1. atomic H adsorbed on bare cubic TaN(100), distorted, coverage of 0.65 × 10¹⁴ cm⁻²: vdW-DF2 (remark: distant slab atoms move, so it may depend on the cell's size; the thin slab distorts; the surface is metastable, as it has a lower form) shortest H_ads–Ta_surf bond distance 1.79 Å